DFT results

At the rev-vdW-DF2 level, the reaction 13/15 Al3Ta(s) + TaBr5(g) → 14/15 Ta2Al(s) + 5/3 AlBr3(g) (remark: this method missed its lab check, putting depositions too far uphill) shows a reaction energy (electronic) of -0.63 eV, a reaction free energy at 200 °C with each gas at 1 bar of -1.28 eV, a reaction free energy at 300 °C with each gas at 1 bar of -1.40 eV and a reaction free energy at 400 °C with each gas at 1 bar of -1.52 eV.
According to rev-vdW-DF2, the reaction Ru(cymene)(chd)(g) + 21 H2(g) → Ru(s) + 16 CH4(g) (chd: 1,3-cyclohexadiene, cymene: p-cymene) (remark: this method missed its lab check, putting depositions too far uphill) has a reaction energy (electronic) of -15.88 eV, a reaction free energy at 200 °C with each gas at 1 bar of -10.60 eV, a reaction free energy at 300 °C with each gas at 1 bar of -10.12 eV and a reaction free energy at 400 °C with each gas at 1 bar of -9.57 eV.
According to optB88-vdW//rev-vdW-DF2, the reaction Ir(CH2CHCH2)3(g) + 51/2 H2O2(g) → Ir(s) + 9 CO2(g) + 33 H2O(g) (remark: this method missed its lab check, putting depositions too far uphill) has a reaction energy (electronic) of -80.42 eV, a reaction free energy at 200 °C with each gas at 1 bar of -90.90 eV, a reaction free energy at 300 °C with each gas at 1 bar of -92.98 eV and a reaction free energy at 400 °C with each gas at 1 bar of -95.00 eV.
At the r2SCAN+rVV10//rev-vdW-DF2 level, the reaction W((CH3)3CN)2(N(CH3)2)2(g) + H2(g) → W(s) + 2 CH3C(CH2)CH3(g) + 2 CH3NCH2(g) + 2 NH3(g) (remark: this method missed its lab check, putting depositions too far uphill) shows a reaction energy (electronic) of 2.78 eV, a reaction free energy at 200 °C with each gas at 1 bar of -0.56 eV, a reaction free energy at 300 °C with each gas at 1 bar of -1.22 eV and a reaction free energy at 400 °C with each gas at 1 bar of -1.87 eV.
According to r2SCAN+rVV10//rev-vdW-DF2, the reaction 3/2 Mo(s) + MoCl5(g) → 5/2 MoCl2(s) (remark: this method missed its lab check, putting depositions too far uphill) has a reaction energy (electronic) of -3.41 eV, a reaction free energy at 200 °C with each gas at 1 bar of -2.19 eV, a reaction free energy at 300 °C with each gas at 1 bar of -1.95 eV and a reaction free energy at 400 °C with each gas at 1 bar of -1.71 eV.
At the RPBE//rev-vdW-DF2 level, the reaction Mo(CH2CHCH2)Cp(CO)2(g) + 1/8 (CH3)3CNH2(g) → Mo(s) + 11/4 CH3CCH(g) + 1/8 CH3CN(g) + 2 CO(g) (remark: this method missed its lab check, putting depositions too far uphill) shows a reaction energy (electronic) of 5.40 eV, a reaction free energy at 200 °C with each gas at 1 bar of 2.00 eV, a reaction free energy at 300 °C with each gas at 1 bar of 1.36 eV and a reaction free energy at 400 °C with each gas at 1 bar of 0.72 eV.
At the r2SCAN+rVV10//rev-vdW-DF2 level, the reaction Co(iPr-dad)2(g) + 1/2 Si2H6(g) → CoSi(s) + 2 CH3CH(CH3)NCCHNC(CH3)CH3(g) + 7/2 H2(g) (iPr-dad: 1,4-diisopropyl-1,4-diazabutadiene) (remark: this method missed its lab check, putting depositions too far uphill) shows a reaction energy (electronic) of 3.06 eV, a reaction free energy at 200 °C with each gas at 1 bar of -0.40 eV, a reaction free energy at 300 °C with each gas at 1 bar of -1.00 eV and a reaction free energy at 400 °C with each gas at 1 bar of -1.60 eV.
At the optB88-vdW//rev-vdW-DF2 level, the reaction 2 Ru(C6H6)(chd)(g) + 3 SiH2I2(g) → Ru2Si3(s) + 4 C6H6(g) + 5 H2(g) + 3 I2(g) (chd: 1,3-cyclohexadiene) (remark: this method missed its lab check, putting depositions too far uphill) shows a reaction energy (electronic) of -1.50 eV, a reaction free energy at 200 °C with each gas at 1 bar of -6.01 eV, a reaction free energy at 300 °C with each gas at 1 bar of -6.83 eV and a reaction free energy at 400 °C with each gas at 1 bar of -7.65 eV.
At the r2SCAN+rVV10//rev-vdW-DF2 level, the reaction Ni(iPr-dad)2(g) + 4 SiH3Cl(g) → NiSi2(s) + iPr-dad(g) + CH3CHCH2(g) + CH2CCH2(g) + 2 SiCl2(g) + 2 HCN(g) + 8 H2(g) (iPr-dad: 1,4-diisopropyl-1,4-diazabutadiene) (remark: this method missed its lab check, putting depositions too far uphill) shows a reaction energy (electronic) of 8.96 eV, a reaction free energy at 200 °C with each gas at 1 bar of 0.97 eV, a reaction free energy at 300 °C with each gas at 1 bar of -0.46 eV and a reaction free energy at 400 °C with each gas at 1 bar of -1.91 eV.
At the rev-vdW-DF2 level, the reaction TiCl4(g) + 9/2 SiH3Cl(g) → TiSi(s) + 3/2 SiHCl3(g) + 2 SiCl2(g) + 6 H2(g) (remark: this method missed its lab check, putting depositions too far uphill) shows a reaction energy (electronic) of 2.42 eV, a reaction free energy at 200 °C with each gas at 1 bar of 0.05 eV, a reaction free energy at 300 °C with each gas at 1 bar of -0.39 eV and a reaction free energy at 400 °C with each gas at 1 bar of -0.84 eV.
According to RPBE//rev-vdW-DF2, the overall reaction Mo(C₆H₆)₂(g) + (2/3) Si₃H₈(g) = MoSi₂(s) + 2 C₆H₆(g) + (8/3) H₂(g) (remark: this method missed its lab check, putting depositions too far uphill) has a reaction energy (electronic) of -3.39 eV, a reaction free energy at 200 °C with each gas at 1 bar of -5.08 eV, a reaction free energy at 300 °C with each gas at 1 bar of -5.41 eV and a reaction free energy at 400 °C with each gas at 1 bar of -5.74 eV.
According to rev-vdW-DF2, the reaction 2 Ni(CH2CHCH2)Cp(g) + SiCl4(g) + 8/5 H2(g) → Ni2Si(s) + 16/5 CpH(g) + 4 HCl(g) (remark: this method missed its lab check, putting depositions too far uphill) has a reaction energy (electronic) of 0.91 eV, a reaction free energy at 200 °C with each gas at 1 bar of -1.06 eV, a reaction free energy at 300 °C with each gas at 1 bar of -1.44 eV and a reaction free energy at 400 °C with each gas at 1 bar of -1.82 eV.